First-principles data

Task: estimate the DFT (PBEsol) result for monoclinic Mg₄Ni₃ in C2/m (-1.5% biaxial strain in the (001) plane).
Answer: longest distance from Ni to its first shell of neighbours 2.691 Å and strain normal to the (001) plane 1.935 %

Q: What does DFT (PBE) give for Ni2InSb in Pmn21?
A: The longest distance from Ni to its first shell of neighbours is 2.948 Å.

Q: What does r2SCAN meta-GGA give for orthorhombic CoNi₃Ge₂Si₂ in Pmm2 (-3.6% uniaxial strain along [010])?
A: The longest distance from Ni to its first shell of neighbours is 2.709 Å and the mean transverse strain is 1.914 %.

Q: What does DFT (PBE) give for NiCuAl in Cm (-1.2% uniaxial strain along [001])?
A: The longest distance from Ni to its first shell of neighbours is 2.721 Å and the mean transverse strain is 0.443 %.